* aluminum nitride, nearest-neighbor Ge_Al–Hf_Al pair, charge -1, spin 1/2, about Cs symmetry, nucleus: Al with 4 N at 1.88 to 1.90 Å, 5.3 Å from the atom with the most spin, mean of 2 alike: r2SCAN on HSE06 geometries (remark: the isotropic part lacks core polarization) ²⁷Al isotropic hyperfine coupling constant 10.7 MHz, ²⁷Al anisotropic hyperfine constant b (A∥ = a + 2b) 0.78 MHz
* alpha-Al2O3 in R-3c, Be on Al's site, charge +1, spin 1, about C1 symmetry, nucleus: Al with 6 O at 1.83 to 1.99 Å, 1.87 Å from the atom with the most spin: hybrid DFT (HSE06) (remark: the isotropic part lacks core polarization) ²⁷Al isotropic hyperfine coupling constant -13.4 MHz, ²⁷Al anisotropic hyperfine constant b (A∥ = a + 2b) 0.66 MHz
* β-gallium oxide in C2/m, No. 12, nearest-neighbor Al_Ga–Be_Ga pair, charge +1, spin 1, on the Ga site with 4 O at a mean 1.84 Å and the Ga site with 6 O at a mean 2.00 Å, about C1 symmetry, nucleus: Al with 6 O at 1.89 to 2.00 Å, part of the defect, 4.58 Å from the atom with the most spin: r2SCAN on HSE06 geometries (remark: the isotropic part lacks core polarization) ²⁷Al isotropic hyperfine coupling constant -0.24 MHz, ²⁷Al anisotropic hyperfine constant b (A∥ = a + 2b) 0.17 MHz
* α-quartz silica, nearest-neighbor Al_Si–S_O pair, charge 0, spin 1/2, about C1 symmetry, nucleus: Al with 3 O at 1.69 to 1.71 Å and 1 S at 2.33 Å, part of the defect, 2.33 Å from the atom with the most spin: PBEsol on HSE06 geometries (remark: the isotropic part lacks core polarization) ²⁷Al isotropic hyperfine coupling constant -14.2 MHz, ²⁷Al anisotropic hyperfine constant b (A∥ = a + 2b) -0.22 MHz
* tetragonal strontium titanate, nearest-neighbor Al_Ti–Hᵢ pair, charge +1, spin 1/2, about C1 symmetry, nucleus: Al with 6 O at 1.85 to 2.06 Å and 1 H at 2.06 Å, part of the defect, 1.89 Å from the atom with the most spin: DD-PBE0 on HSE06 geometries (remark: some of the distortion may be the host's own; the isotropic part lacks core polarization) ²⁷Al isotropic hyperfine coupling constant -23.9 MHz, ²⁷Al anisotropic hyperfine constant b (A∥ = a + 2b) -0.58 MHz